Simulation summary

- GaN(0001), with three Cl for every four top Ga atoms, ligand transfer Cl* + Hacac → acac* + HCl, which hands acac to a top Ga atom (originally bonded to 3 N and 2 Cl), 1.05 nm² cell: r2SCAN+rVV10 (remark: this method missed its lab check on barriers; a higher saddle may lie on the way; other bonds change too; the polar slab has an unscreened field) activation energy E_a, referenced to the adsorbed state 0.84 eV, transition state energy with respect to the separated reactants 0.39 eV, transition-state energy relative to the adsorbed products 0.30 eV
- the third intermediate in the aqueous cleavage of the Ge-Ge bond of Ge(OH)3-GeH3 (a cluster model of germanium) by water (helped by H3PO4), 3 further explicit waters, etchant at 1 mol/L, associative path; at this point: adduct: ωB97M-V/SMD//B3LYP-D4 Ge-Ge WBO (bond to leaving group) 0.90, IAO net charge q(Ge) of the central atom 1.33 e, IAO charge on the leaving Ge 0.27 e
- cubic CdTe, (V_Cd + As_Te) complex, ground-state structure at each charge state q: HSE06 (remark: not checked against measurements) formation energy change ΔE_form at the VBM for defect charge -2 and a -1.5% hydrostatic change in cell volume -126 meV, formation energy change ΔE_form at the VBM for defect charge -2 and a +1.5% hydrostatic change in cell volume 100 meV, strain-induced change in formation energy of the defect in charge state -2 with the Fermi level at the valence band maximum, most favourable orientation, (001) biaxial strain of -2% -242 meV, strain-induced change in formation energy of the defect in charge state -2 with the Fermi level at the valence band maximum, most favourable orientation, (001) biaxial strain of +2% -101 meV, formation enthalpy change of the defect in charge state -2 with uniaxial loading along [110] to -1% strain, preferred orientation, Fermi energy at the valence-band edge -113 meV, formation enthalpy change of the defect in charge state -2 with uniaxial loading along [110] to +1% strain, preferred orientation, Fermi energy at the valence-band edge -26 meV
- Si–Ge bond oxidation by peracetic acid in water (Si(OH)F2–GeH3 cluster model of SiGe), 3 extra explicit H2O, [etchant] = 1 M, multistep oxidation pathway: PBE0-D3(BJ)/SMD//B3LYP-D4 (remark: this method missed its lab check) relative Gibbs energy of the pre-reactive complex (25 °C, separated reactants as zero) 15.7 kJ mol⁻¹, G(TS1) − G(separated reactants) for Si–O bond formation with H transfer at 25 °C 46.6 kJ mol⁻¹, G_rel of the intermediate (adduct, 25 °C, separated reactants as reference) 28.2 kJ mol⁻¹, relative free energy ΔG of transition state 2 (Ge–O formation with rupture of Si–Ge and O–O) at 25 °C with the separated reactants taken as zero 48.4 kJ mol⁻¹, Gibbs free energy of the product complex relative to the separated reactants at 25 °C -445.5 kJ mol⁻¹